CaIn (Pm-3m): calculated and measured properties

### Lattice constant a
| source | value | notes |
|---|---|---|
| lab | 3.856 Å | CsCl type |
| r2SCAN | 3.842 Å | calculated |
| PBEsol | 3.797 Å | calculated |
| PBE | 3.862 Å | calculated |